RbMgWN₃ (rubidium magnesium tungsten nitride) (space group Cmcm) was studied in r2SCAN+rVV10, where its cell volume per atom equals 14.0 Å³/atom.